First-principles data

LDA predicts that Li<sub>3</sub>Pb in Fm-3m (pressure: 3 GPa) has a lowest optical phonon at the zone centre (negative if imaginary) of 234.1 cm⁻¹. N12 predicts that MgSc<sub>2</sub>InN in P4/mmm has a lowest optical phonon at the zone centre (negative if imaginary) of 152.1 cm⁻¹. r2SCAN+D3(BJ) gives HfSSe in P3m1 (under biaxial strain of +2% in the (0001) plane, other dimensions fixed) a lowest optical phonon at the zone centre (negative if imaginary) of 13.34 cm⁻¹. PET-MAD-S 1.6 (machine-learned potential) gives distrontium cuprate in Immm (under uniaxial strain of -2% in the [001] direction) a lowest optical phonon at the zone centre (negative if imaginary) of 121.0 cm⁻¹. rVV10 predicts that SnIn<sub>4</sub>Te<sub>7</sub> in P-3m1 has a lowest optical phonon at the zone centre (negative if imaginary) of -25.54 cm⁻¹. MACE-MPA-0 (machine-learned potential) gives Ti3PtN in Pm-3m a lowest optical phonon at the zone centre (negative if imaginary) of 97.93 cm⁻¹. SevenNet-0 (machine-learned potential) gives Ta<sub>6</sub>CN<sub>2</sub> in P-31m a lowest optical phonon at the zone centre (negative if imaginary) of 89.08 cm⁻¹. PET-MAD-S 1.6 (machine-learned potential) gives Hf<sub>2</sub>ZrAg in P4/mmm a lowest optical phonon at the zone centre (negative if imaginary) of 89.56 cm⁻¹. HSE06 gives PtSbTe in Pmn2<sub>1</sub> a lowest optical phonon at the zone centre (negative if imaginary) of 63.89 cm⁻¹. PBEsol gives KGaGeSeS<sub>3</sub> in P1 a lowest optical phonon at the zone centre (negative if imaginary) of 50.35 cm⁻¹, a mean electronic relative permittivity of 5.049 and a long-wavelength refractive index (mean over directions) of 2.247. r2SCAN predicts that MgTi<sub>5</sub> in P-6m2 has a lowest optical phonon at the zone centre (negative if imaginary) of 48.33 cm⁻¹. GAM predicts that RbGaH<sub>4</sub> in F-43m has a lowest optical phonon at the zone centre (negative if imaginary) of -163.8 cm⁻¹, a mean electronic relative permittivity of 2.565, a long-wavelength refractive index (mean over directions) of 1.601 and a birefringence (extraordinary less ordinary index) of 0.000. PBEsol gives LaCuMnGe<sub>2</sub> in I-4m2 a lowest optical phonon at the zone centre (negative if imaginary) of 90.07 cm⁻¹. PBEsol predicts that c-boron nitride (sheared by +0.75% between the [110] and [001] axes) has a lowest optical phonon at the zone centre (negative if imaginary) of 1037 cm⁻¹. PET-OMat-S (machine-learned potential) gives LaPd<sub>4</sub>Cu in Cmmm a lowest optical phonon at the zone centre (negative if imaginary) of 43.18 cm⁻¹. PBEsol+D3(BJ) predicts that wurtzite magnesium selenide ((0001) plane strained biaxially by -1%) has a lowest optical phonon at the zone centre (negative if imaginary) of 47.89 cm⁻¹, a mean electronic relative permittivity of 4.728, a long-wavelength refractive index (mean over directions) of 2.174 and a birefringence (extraordinary less ordinary index) of 0.030. Experiment gives unstrained MgSe (rock salt, Fm-3m) an electronic permittivity of 5.9 and a refractive index of 2.44 (at 589 nm). GFN1-xTB (tight binding) gives ordered AlP<sub>0.8</sub>As<sub>0.2</sub> in I-4 a lowest optical phonon at the zone centre (negative if imaginary) of 115.2 cm⁻¹. r2SCAN gives SrMg<sub>2</sub>Pb<sub>2</sub> in I4/mmm a lowest optical phonon at the zone centre (negative if imaginary) of 43.07 cm⁻¹. r2SCAN predicts that Ba2Sn3O8 in C2/m (-1.5% biaxial strain in the (001) plane) has a lowest optical phonon at the zone centre (negative if imaginary) of 91.67 cm⁻¹. r2SCAN gives B3As2Sb in P3m1 (-2.25% biaxial strain in the (10-10) plane) a lowest optical phonon at the zone centre (negative if imaginary) of 101.0 cm⁻¹, a mean lattice thermal conductivity at 300 K of 355.0 W/(m K), a lattice thermal conductivity across the c axis at 300 K of 428.3 W/(m K), a lattice thermal conductivity along the c axis at 300 K of 208.3 W/(m K) and a mean lattice thermal conductivity at 300 K with a single isotope of each element of 425.1 W/(m K). MACE-MPA-0 (machine-learned potential) gives MoMn<sub>2</sub>Al in Fm-3m a lowest optical phonon at the zone centre (negative if imaginary) of 197.4 cm⁻¹. rVV10 predicts that Zr<sub>3</sub>SeS<sub>5</sub> in R3 ((0001) plane strained biaxially by -1%) has a lowest optical phonon at the zone centre (negative if imaginary) of 60.37 cm⁻¹. MACE-MPA-0 (machine-learned potential) gives SnPAsO6 in P312 (on the lattice of SnVAsO6) a lowest optical phonon at the zone centre (negative if imaginary) of 60.24 cm⁻¹. r2SCAN gives B19 WIr in Pmma (-0.8% biaxial strain in the (001) plane) a lowest optical phonon at the zone centre (negative if imaginary) of 99.20 cm⁻¹. SevenNet-0 (machine-learned potential) predicts that Sn2AsSe in R-3m has a lowest optical phonon at the zone centre (negative if imaginary) of -34.25 cm⁻¹. PET-OMat-S (machine-learned potential) gives YAu in Cmcm a lowest optical phonon at the zone centre (negative if imaginary) of 64.51 cm⁻¹. HSE06 gives PdAu<sub>4</sub>Sn in C2/m (under biaxial strain of +2.25% in the (010) plane, other dimensions fixed) a lowest optical phonon at the zone centre (negative if imaginary) of 33.46 cm⁻¹. optB88-vdW predicts that Co3Ga2Al in P4/mmm has a lowest optical phonon at the zone centre (negative if imaginary) of 115.8 cm⁻¹. PET-MAD-S 1.6 (machine-learned potential) gives ordered Ga<sub>0.5</sub>Al<sub>0.5</sub>P<sub>0.5</sub>Sb<sub>0.5</sub> in Pmm2 a lowest optical phonon at the zone centre (negative if imaginary) of 80.44 cm⁻¹, a mean lattice thermal conductivity at 300 K of 27.31 W/(m K) and a mean lattice thermal conductivity at 300 K with a single isotope of each element of 28.04 W/(m K). HSE06 gives PtNiCa2N in P4/mmm, tetragonal a lowest optical phonon at the zone centre (negative if imaginary) of 53.10 cm⁻¹. PBEsol predicts that SrPd<sub>2</sub>GeP in I4mm has a lowest optical phonon at the zone centre (negative if imaginary) of 68.72 cm⁻¹, a resistivity from phonons at 300 K (in the basal plane) of 40.87 μΩ cm, a resistivity from phonons at 300 K (along c) of 17.99 μΩ cm, an electron-phonon coupling constant λ of 0.534 and an electrons' mean free path at 300 K of 5.208 nm. HISS gives W<sub>3</sub>Fe in Cmmm a lowest optical phonon at the zone centre (negative if imaginary) of 88.30 cm⁻¹.